First-principles data

## V_O + 2H defect close to the β-Ga2O3(-201)/amorphous Al2O3 interface, at a depth of 0.7 Å in amorphous Al2O3 from interface 2
DFT-HSE06 results
remark: one site in one model; a lower structure may be missing; the passivant doesn't stay bonded at the defect; its depth differs with its charge; not checked against measurements
binding energy (positive if bound) relative to 2 separate atoms of interstitial H 4.3 Å into the β-Ga2O3 (Fermi level at the VBM of β-Ga2O3): 0.11 eV
binding energy (positive if bound) relative to 2 separate atoms of interstitial H 4.3 Å into the β-Ga2O3 (Fermi level at mid-gap of β-Ga2O3): 0.11 eV